Simulation summary

At the PBEsol level, polar orthorhombic ZrO2 (space group Pca2_1) with 12.5% of the cations replaced by La and 6.25% by Mo (stress-free, one quasi-random Zr26La4Mo2O64 cell, uniform polarization reversal with oxygen crossing the cation planes, through Pbcm) (remark: the same calculation in r2SCAN+rVV10 missed its lab check; real films switch at far lower fields) shows an intrinsic switching field from the maximum slope of the energy path, forward of 14.9 MV/cm and an intrinsic switching field from the maximum slope of the energy path, backward of 18.6 MV/cm.
According to LDA, polar orthorhombic HfO2 (space group Pca2_1) with 6.25% of the cations replaced by La and 6.25% by Ta ((001) film at +2% biaxial strain, one quasi-random Hf28La2Ta2O64 cell, uniform polarization reversal with oxygen crossing the cation planes, through Pbcm) (remark: the same calculation in r2SCAN+rVV10 missed its lab check; real films switch at far lower fields) has an intrinsic switching field from the maximum slope of the energy path, forward of 16.6 MV/cm and an intrinsic switching field from the maximum slope of the energy path, backward of 16.7 MV/cm.
According to r²SCAN, (Sr, Sn)-codoped w-GaN with Sr on 12.5% and Sn on 12.5% of cation sites (stress-free, one quasi-random Ga36Sr6Sn6N48 cell, uniform polarization reversal through the layered hexagonal structure) (remark: the same calculation in r2SCAN+rVV10 missed its lab check; real films switch at far lower fields) has an intrinsic switching field from the maximum slope of the energy path, forward of 35.7 MV/cm and an intrinsic switching field from the maximum slope of the energy path, backward of 33.7 MV/cm.
According to r²SCAN+rVV10, polar Pca2₁ Hf0.5Zr0.5O2 containing Er on 6.25% of cation sites together with compensating O-site vacancies on 1.56% of O sites ((111) film at +2% biaxial strain, one quasi-random Hf15Zr15Er2O63 cell, uniform polarization reversal through the tetragonal structure) (remark: this method missed its lab check; real films switch at far lower fields) has an intrinsic switching field from the maximum slope of the energy path, forward of 7.5 MV/cm and an intrinsic switching field from the maximum slope of the energy path, backward of 7.0 MV/cm.
At the PBEsol level, polar orthorhombic (Pca21) HfO2 with La on 3.12% of the cation sites and H on 1.56% of the anion sites (stress-free, one quasi-random Hf31LaO63H cell, uniform polarization reversal with oxygen crossing the cation planes, through Pbcm) (remark: the same calculation in r2SCAN+rVV10 missed its lab check; real films switch at far lower fields) shows an intrinsic switching field from the maximum slope of the energy path, forward of 17.7 MV/cm and an intrinsic switching field from the maximum slope of the energy path, backward of 17.7 MV/cm.
According to PBEsol, polar Pca2₁ Hf0.5Zr0.5O2 containing Ca on 6.25% of cation sites together with compensating O-site vacancies on 3.12% of O sites ((001) film at +2% biaxial strain, one quasi-random Hf15Zr15Ca2O62 cell, uniform polarization reversal with oxygen crossing the cation planes, through Pbcm) (remark: the same calculation in r2SCAN+rVV10 missed its lab check; real films switch at far lower fields) has an intrinsic switching field from the maximum slope of the energy path, forward of 17.4 MV/cm and an intrinsic switching field from the maximum slope of the energy path, backward of 17.3 MV/cm.
According to r²SCAN, polar orthorhombic (Pca21) ZrO2 with Al on 6.25% of the cation sites, Si on 3.12% of the cation sites and compensating vacancies on 1.56% of the O sites (stress-free, one quasi-random Zr29Al2SiO63 cell, uniform polarization reversal with oxygen crossing the cation planes, through Pbcm) (remark: the same calculation in r2SCAN+rVV10 missed its lab check; the polar phase is strongly distorted; real films switch at far lower fields) has an intrinsic switching field from the maximum slope of the energy path, forward of 13.9 MV/cm and an intrinsic switching field from the maximum slope of the energy path, backward of 32.6 MV/cm.
At the r²SCAN level, polar orthorhombic (Pca21) HfO2 with Sc on 3.12% of the cation sites and V on 3.12% of the cation sites (stress-free, one quasi-random Hf30ScVO64 cell, uniform polarization reversal with oxygen crossing the cation planes, through Pbcm) (remark: the same calculation in r2SCAN+rVV10 missed its lab check; real films switch at far lower fields) shows an intrinsic switching field from the maximum slope of the energy path, forward of 16.8 MV/cm and an intrinsic switching field from the maximum slope of the energy path, backward of 16.6 MV/cm.
At the r²SCAN level, ferroelectric orthorhombic (Pca2_1) ZrO2 with 3.12% uncompensated oxygen vacancies (per O site) ((111) film at +2% biaxial strain, Zr32O62 cell, uniform polarization reversal through the tetragonal structure) (remark: the same calculation in r2SCAN+rVV10 missed its lab check; real films switch at far lower fields) shows an intrinsic switching field from the maximum slope of the energy path, forward of 8.6 MV/cm and an intrinsic switching field from the maximum slope of the energy path, backward of 7.7 MV/cm.
According to r²SCAN+rVV10, polar orthorhombic (Pca21) Hf0.5Zr0.5O2 with Lu on 6.25% of the cation sites and compensating vacancies on 1.56% of the O sites ((001) film at -2% biaxial strain, one quasi-random Hf15Zr15Lu2O63 cell, uniform polarization reversal with oxygen crossing the cation planes, through Pbcm) (remark: this method missed its lab check; real films switch at far lower fields) has an intrinsic switching field from the maximum slope of the energy path, forward of 19.6 MV/cm and an intrinsic switching field from the maximum slope of the energy path, backward of 18.0 MV/cm.
At the r²SCAN level, Pca2₁ HfO2 with 12.5% Ce on the cation sites ((001) film at -2% biaxial strain, one quasi-random Hf28Ce4O64 cell, uniform polarization reversal with the polar and spacer layers swapping roles) (remark: the same calculation in r2SCAN+rVV10 missed its lab check; real films switch at far lower fields) shows an intrinsic switching field from the maximum slope of the energy path, forward of 15.1 MV/cm and an intrinsic switching field from the maximum slope of the energy path, backward of 13.7 MV/cm.
At the r²SCAN+rVV10 level, polar Pca2₁ Hf0.5Zr0.5O2 containing Mg on 6.25% of cation sites together with compensating O-site vacancies on 3.12% of O sites ((111) film at 0% biaxial strain, one quasi-random Hf15Zr15Mg2O62 cell, uniform polarization reversal with the polar and spacer layers swapping roles) (remark: this method missed its lab check; real films switch at far lower fields) shows an intrinsic switching field from the maximum slope of the energy path, forward of 9.5 MV/cm and an intrinsic switching field from the maximum slope of the energy path, backward of 4.6 MV/cm.
At the PBEsol level, (Mg, Si)-codoped w-AlN with Mg on 8.33% and Si on 8.33% of cation sites ((0001) film at +2% biaxial strain, one quasi-random Al40Mg4Si4N48 cell, uniform polarization reversal through the layered hexagonal structure) (remark: the same calculation in r2SCAN+rVV10 missed its lab check; real films switch at far lower fields) shows an intrinsic switching field from the maximum slope of the energy path, forward of 26.0 MV/cm and an intrinsic switching field from the maximum slope of the energy path, backward of 26.0 MV/cm.
At the r²SCAN+rVV10 level, wurtzite ZnO:Ce with 2.08% cation-site substitution and 2.08% of cation sites vacant for charge compensation (stress-free, one quasi-random Zn46CeO48 cell, uniform polarization reversal through the layered hexagonal structure) (remark: this method missed its lab check; real films switch at far lower fields) shows an intrinsic switching field from the maximum slope of the energy path, forward of 16.9 MV/cm and an intrinsic switching field from the maximum slope of the energy path, backward of 17.0 MV/cm.
According to r²SCAN+rVV10, wurtzite Al0.75Sc0.25N with Si on 8.33% of the cation sites and C on 8.33% of the anion sites (stress-free, one quasi-random Al32Sc12Si4C4N44 cell, uniform polarization reversal through the layered hexagonal structure) (remark: this method missed its lab check; real films switch at far lower fields) has an intrinsic switching field from the maximum slope of the energy path, forward of 18.5 MV/cm and an intrinsic switching field from the maximum slope of the energy path, backward of 17.6 MV/cm.
At the PBEsol level, Pca2₁ ZrO2 with 6.25% Ce on the cation sites ((001) film at +3% biaxial strain, one quasi-random Zr30Ce2O64 cell, uniform polarization reversal with oxygen crossing the cation planes, through Pbcm) (remark: the same calculation in r2SCAN+rVV10 missed its lab check; real films switch at far lower fields) shows an intrinsic switching field from the maximum slope of the energy path, forward of 13.5 MV/cm and an intrinsic switching field from the maximum slope of the energy path, backward of 13.4 MV/cm.